Simulation summary

According to HSE06, the Y_Hf-H_i associate in monoclinic HfO2 (P2_1/c) (M_tot = 1 μ_B at q = -1, M_tot = 0 μ_B at q = -2, metastable state at q = -2) (remark: one charge is never the lowest (negative U); the pair isn't bound at some charges; one charge would lose its carrier to a band) has a transition level above valence band (-1/-2) of 5.76 eV and a transition level below conduction band (-1/-2) of -0.04 eV.
At the DD-r2SCAN level, the point defect C_O in monoclinic ZrO2 (P2_1/c) (3-coordinate O site, mean O–Zr bond length 2.09 Å, spin-only moments 1 μB (charge +3) and 2 μB (charge +2)) (remark: it has rearranged away from the named sites; one charge is never the lowest (negative U); the spin is unsure) shows a transition level above valence band (+3/+2) of 3.32 eV and a transition level below conduction band (+3/+2) of 2.69 eV.